* rhombohedral ordered SnS1.75Se0.25 [#160], P = 6 GPa: sX-LDA theoretical lowest direct band-gap energy E_dir 1.222 eV
* 1T-tin diselenide: HSE12 theoretical lowest direct band-gap energy E_dir 2.105 eV; vs expt.: smallest direct gap 1.62 eV (CdI2 type, single crystal, 300 K, forbidden direct transitions, optical absorption edge)